First-principles data

Within PBE, SiGeN2O (space group Cc) (+2% uniaxial strain along [100]) is found to have a strain-induced change in total energy of 3.320 meV per atom and a uniaxial tensile stress (negative in compression) of 4.171 GPa.
Within PBE, LiIr6P4 (space group P-6m2) (remark: without LO-TO splitting) is found to have a highest-frequency Γ mode without LO–TO splitting of 468 1/cm.
Within MACE-MPA-0 (machine-learned potential), HfWTiO6 (space group Imm2) (remark: without LO-TO splitting) is found to have a highest-frequency Γ mode without LO–TO splitting of 620 1/cm.
InAg3O2 (space group Cmme) was studied in LAK, where its D(E) averaged from about 0.4 eV below to about 0.4 eV above EF equals 0.091 states/eV per atom.